Simulation summary

- ScIrCu6 [#225]: WC D(E) averaged from about 0.2 eV below to about 0.2 eV above EF 0.485 states/eV per atom
- SrZn2Ge2 [#12]: HSE12s D(E) averaged from about 0.2 eV below to about 0.2 eV above EF 0.080 states/eV per atom
- Cd4SnSe5 [#139]: rev-vdW-DF2 D(E) averaged from about 0.2 eV below to about 0.2 eV above EF 0.190 states/eV per atom
- CaLuS2 [P4/mmm]: LAK D(E) averaged from about 0.2 eV below to about 0.2 eV above EF 0.259 states/eV per atom, Fermi velocity averaged over the Fermi surface 8.567 10⁵ m/s
- TaW2MoN4 [#38]: HSE12s D(E) averaged from about 0.2 eV below to about 0.2 eV above EF 0.304 states/eV per atom
- L12 Pt3Sn, +1% biaxial strain parallel to (111): vdW-DF-C09 D(E) averaged from about 0.2 eV below to about 0.2 eV above EF 0.316 states/eV per atom, Fermi velocity averaged over the Fermi surface 2.990 10⁵ m/s, energy relative to the unstrained structure 3.450 meV atom⁻¹, average in-plane stress (tensile positive) 3.288 GPa
- ZrPtPdMg [#216]: rMS-RPBEl D(E) averaged from about 0.2 eV below to about 0.2 eV above EF 0.587 states/eV per atom, Fermi velocity averaged over the Fermi surface 5.749 10⁵ m/s
- La6MnZnN2 [#139], +1.2% biaxial strain parallel to (110): vdW-DF2 D(E) averaged from about 0.2 eV below to about 0.2 eV above EF 1.000 states/eV per atom, spin polarization near EF -7.57 %, maximum site-projected spin moment 3.751 μB
- full-Heusler HfNi2Sn [#225]: HSE D(E) averaged from about 0.2 eV below to about 0.2 eV above EF 0.335 states/eV per atom, Fermi velocity averaged over the Fermi surface 5.466 10⁵ m/s
- PdSe2 [P-3m1], on the lattice of PdTe2: HSE D(E) averaged from about 0.2 eV below to about 0.2 eV above EF 0.353 states/eV per atom, Fermi velocity averaged over the Fermi surface 4.034 10⁵ m/s
- SrRu2SiP [I4mm]: r²SCAN D(E) averaged from about 0.2 eV below to about 0.2 eV above EF 0.425 states/eV per atom, free-carrier plasma energy averaged over all directions 4.079 eV, in-plane Drude plasma frequency 3.778 eV, intraband plasma energy for polarisation parallel to the c axis 4.623 eV, mean ρ0 × λ over crystal directions 16.12 10⁻¹⁶ Ω m², bulk resistivity × MFP, basal plane 18.39 10⁻¹⁶ Ω m²
- Sn2GaO [#160]: GGA-PBEsol D(E) averaged from about 0.2 eV below to about 0.2 eV above EF 0.369 states/eV per atom, Fermi velocity averaged over the Fermi surface 8.365 10⁵ m/s
- Sc3ZnAl2 [#123], -1.5% biaxial strain parallel to (110): HSE D(E) averaged from about 0.2 eV below to about 0.2 eV above EF 0.394 states/eV per atom, energy relative to the unstrained structure 5.529 meV atom⁻¹, average in-plane stress (tensile positive) -3.165 GPa
- ScZr4TiSi4 [#83]: rev-vdW-DF2 D(E) averaged from about 0.2 eV below to about 0.2 eV above EF 0.969 states/eV per atom
- Zr6WPt [I4/mmm], -2.4% uniaxial strain along [110]: r²SCAN D(E) averaged from about 0.2 eV below to about 0.2 eV above EF 1.024 states/eV per atom, energy relative to the unstrained structure 5.521 meV atom⁻¹, uniaxial tensile stress (negative in compression) -3.581 GPa
- Sr2ZnGe3 [#8]: vdW-DF-cx D(E) averaged from about 0.2 eV below to about 0.2 eV above EF 0.197 states/eV per atom
- Al2ScSn [#123], at the lattice parameters of Mg2ScSn: DFT-LDA D(E) averaged from about 0.2 eV below to about 0.2 eV above EF 0.522 states/eV per atom
- MgLaAlPb2 [#156]: WC D(E) averaged from about 0.2 eV below to about 0.2 eV above EF 0.184 states/eV per atom, isotropic shear modulus μ (Hill approximation) 23.37 GPa, Young's modulus E in the Hill approximation 60.79 GPa, elastic stiffness constant C11 88.84 GPa, elastic stiffness constant C12 31.00 GPa, elastic stiffness constant C13 35.06 GPa
- MoCo2 [#71]: GGA-PBEsol D(E) averaged from about 0.2 eV below to about 0.2 eV above EF 1.289 states/eV per atom, Fermi velocity averaged over the Fermi surface 2.787 10⁵ m/s, spin polarization near EF -31.88 %, isotropic shear modulus μ (Hill approximation) 119.9 GPa, Young's modulus E in the Hill approximation 313.4 GPa, maximum site-projected spin moment 0.539 μB
- TiFeNiAl [#216]: GGA-PBEsol D(E) averaged from about 0.2 eV below to about 0.2 eV above EF 0.815 states/eV per atom, Fermi velocity averaged over the Fermi surface 2.716 10⁵ m/s, spin polarization near EF 0.70 %, maximum site-projected spin moment 0.180 μB
- PdFeOTe [#129], -1% [110] uniaxial strain: HSE (remark: doubtful: it relaxed to a cell whose proportions differ from the given one's by over 8%) D(E) averaged from about 0.2 eV below to about 0.2 eV above EF 0.277 states/eV per atom, spin polarization near EF -1.94 %, maximum site-projected spin moment 3.786 μB, energy relative to the unstrained structure 1.262 meV atom⁻¹, uniaxial tensile stress (negative in compression) -2.393 GPa
- Ba2PdAuP2 [#187], 4 GPa: DFT-LDA (remark: doubtful: the average over energy may be far from the value at the Fermi level itself, and can even change the other way) D(E) averaged from about 0.2 eV below to about 0.2 eV above EF 0.236 states/eV per atom
- Lu6Al2O [#225]: GGA-PBEsol D(E) averaged from about 0.2 eV below to about 0.2 eV above EF 0.773 states/eV per atom, isotropic shear modulus μ (Hill approximation) 49.02 GPa, Young's modulus E in the Hill approximation 120.5 GPa, elastic stiffness constant C11 127.7 GPa, elastic stiffness constant C12 47.51 GPa, elastic stiffness constant C44 56.05 GPa
- Ag4SnSb [#123], +1.5% biaxial (110) strain at constant perpendicular cell length: r²SCAN D(E) averaged from about 0.2 eV below to about 0.2 eV above EF 0.345 states/eV per atom, energy relative to the unstrained structure 5.037 meV atom⁻¹, average in-plane stress (tensile positive) 2.472 GPa
- SnGeSi6 [#146]: r²SCAN D(E) averaged from about 0.2 eV below to about 0.2 eV above EF 0.100 states/eV per atom
- ZrTi2Se6 [#164]: DFT-LDA D(E) averaged from about 0.2 eV below to about 0.2 eV above EF 0.287 states/eV per atom
- ZrPt2Cu [#139]: AM05 D(E) averaged from about 0.2 eV below to about 0.2 eV above EF 0.392 states/eV per atom, Fermi velocity averaged over the Fermi surface 5.432 10⁵ m/s
- Ti2MoAu [#225]: r²SCAN (remark: doubtful: the average over energy may be far from the value at the Fermi level itself, and can even change the other way) D(E) averaged from about 0.2 eV below to about 0.2 eV above EF 0.924 states/eV per atom
- YNi3Cu2 [#191], +0.75% biaxial strain parallel to (0001): vdW-DF3-opt2 D(E) averaged from about 0.2 eV below to about 0.2 eV above EF 0.689 states/eV per atom, energy relative to the unstrained structure 0.864 meV atom⁻¹, average in-plane stress (tensile positive) 1.978 GPa
- Sc2AuCu [Fm-3m]: vdW-DF-cx D(E) averaged from about 0.2 eV below to about 0.2 eV above EF 0.678 states/eV per atom, Fermi velocity averaged over the Fermi surface 4.191 10⁵ m/s
- La2InSi2 [#71]: r²SCAN D(E) averaged from about 0.2 eV below to about 0.2 eV above EF 0.571 states/eV per atom, free-carrier plasma energy averaged over all directions 3.397 eV, mean ρ0 × λ over crystal directions 21.34 10⁻¹⁶ Ω m²
- YRh2NiB [P4/mmm]: GGA-PBEsol D(E) averaged from about 0.2 eV below to about 0.2 eV above EF 0.066 states/eV per atom, isotropic shear modulus μ (Hill approximation) 86.02 GPa, Young's modulus E in the Hill approximation 224.4 GPa, elastic stiffness constant C11 361.9 GPa, elastic stiffness constant C12 121.0 GPa, elastic stiffness constant C13 107.8 GPa